Calculated properties

formula	system	theory	remark	C_Q(¹¹⁵In) [MHz]
InGaZnO4 (amorphous, low density, 5.53 g/cm³)	In atom (bonded to 5 O; 3.46 Å from the defect) at interstitial H (charge -1; as H on metal; nearest metals In at 1.8 Å, In at 2.1 Å, Zn at 2.9 Å, In at 3.4 Å and In at 3.5 Å)	HSE06 on r2SCAN geometries	such values missed their lab check, which had only other elements; a learned potential made the glass; usually not the lowest form at this charge	-139